Simulation summary

Boltzmann equation in r²SCAN run on zinc-blende magnesium telluride finished: r2SCAN BTE coherent share of κ_lat at 300 K = 1.00 %, lattice thermal conductivity anisotropy ratio κ_max/κ_min at 300 K (BTE, r2SCAN) = 1.00, worst-direction phonon thermal conductivity kph at 300 K (Boltzmann transport, r2SCAN) = 18.13 W m-1 K-1, mean relative spectral width of the phonon modes at 300 K from Boltzmann transport theory at the r²SCAN level = 0.80 %, orientationally averaged κ_lat at 300 K from r2SCAN = 18.1 W m-1 K-1
DFT (r2SCAN) run on ZnSmPO [R3̄m] finished: shear elastic modulus = 60 GPa, E = 151 GPa
r²SCAN+rVV10 run on NiYGe₂ [Cmcm] finished: heat of formation = -0.8 eV/atom
DFT (r2SCAN) run on YPb2 [Cmcm] finished: shear elastic modulus = 32 GPa, E = 80 GPa